Ga2AlCrS6 (C2/c), at a temperature of 300 K by r²SCAN => phonon frequency below which 50% of the heat is carried for a grain size of 100 nm 64 cm^-1, phonon frequency below which 90% of the heat is carried for a grain size of 100 nm 164 cm^-1